First-principles data

NNb (space group P-6m2), Al diffusion by exchange with a vacancy, replacing nitrogen, with a nitrogen-site vacancy as its partner; PBEsol on r²SCAN geometries (remark: not checked against measurements); impurity–vacancy binding energy (positive if attractive): 0.49 eV